SevenNet-l3i5 (machine-learned potential) predicts that Mg2TiGeO6 [R3] has an elastic Debye temperature θ<sub>D</sub> of 659.4 K.

rev-vdW-DF2 predicts that a freestanding sheet of orthorhombic BN [Fmm2, No. 42] (5 layers) has an energy of cleavage of 0.3 J m⁻².

r²SCAN predicts that a neutral Sn-on-C antisite (site 1 of 3) in SnC [P63mc] (48-atom cell) has a calculated electronic gap between occupied and empty levels of 0.000 eV.

r2SCAN+rVV10 predicts that the (10-10) face of nickeline (NiAs) (6.3 Å film) (remark: doubtful: it includes the strain energy of another functional's geometry) has a γ<sub>surf</sub> of 1.2 J m⁻².

GGA-PBE gives tetragonal Fe<sub>2</sub>BaPAs [I4mm, No. 107] (remark: without LO-TO splitting) a maximum zone-center phonon frequency (no LO-TO splitting) of 400 cm⁻¹.

revPBE predicts that the (11-20) surface of SnSi5 [P3m1] (7.9 Å film, hydrogen-capped) has an ionization potential (IP) of 4.6 eV.

HSE06@PBE predicts that rhombohedral AlGaN<sub>2</sub> [R3m, No. 160] has a calculated widest DOS gap near the Fermi level E<sub>F</sub> of 4.049 eV and a calculated electronic gap between occupied and empty levels of 4.049 eV.

PBE+D3(BJ) gives the point defect Te<sub>i</sub><sup>×</sup> in trigonal GaLaTe<sub>3</sub> [P3m1, No. 156] (35-atom cell) a calculated widest DOS gap near the Fermi level E<sub>F</sub> of 0.370 eV and a calculated electronic gap between occupied and empty levels of 0.370 eV.

HSE predicts that a neutral vanadium-on-Hf antisite defect in monoclinic VTiHf<sub>2</sub>O<sub>8</sub> [P2/m, No. 10] (24-atom cell) (remark: doubtful) has a calculated widest DOS gap near the Fermi level E<sub>F</sub> of 2.613 eV.

PET-OMat-S (machine-learned potential) predicts that a neutral S-on-Te antisite in V2S3Te [P3m1] (24-atom cell, from the pure elements) (remark: doubtful: it includes the strain energy of another functional's geometry) has a defect formation enthalpy ΔH<sub>f</sub> of -1.4 eV.

LDA gives LiS [P63/mmc] an enthalpy of formation of -1.1 eV per atom.

GGA-PBEsol gives the (100) surface of ThBi2 [P4/nmm] (11.3 Å film) an electron work function of 4.0 eV.

PBE+D3(BJ) predicts that triclinic ZrHfBr<sub>2</sub>Cl<sub>6</sub> [P1, No. 1] has an enthalpy of mixing ΔH<sub>mix</sub> from the P2 end members HfZrCl<sub>8</sub> and HfZrBr<sub>8</sub> of 1.226 meV atom⁻¹.

GGA-PBE predicts that the (110) face of tetragonal Al<sub>2</sub>NiCo [P4/mmm, No. 123] (4.0 Å film) has an electron work function of 4.7 eV.

r²SCAN gives the point defect Zn<sub>In</sub> (site 1 of 5) in monoclinic In<sub>5</sub>PAs<sub>4</sub> [Cm, No. 8] (6.67% Zn) a lattice constant a of 14.16 Å, a cell parameter along the b axis of 4.268 Å, a lattice parameter c of 10.43 Å, an average distance from the impurity site to the 4 nearest atoms of 2.450 Å and a ΔV<sub>atom</sub>/V<sub>atom</sub> of -1.899 %.

PBE+D3(BJ) gives the point defect Sn<sub>i</sub><sup>×</sup> in monoclinic SnNbS<sub>4</sub> [P2/m, No. 10] (24-atom cell) a density of electronic states g(E) within roughly 0.4 eV on either side of the Fermi level of 0.340 states/eV per atom.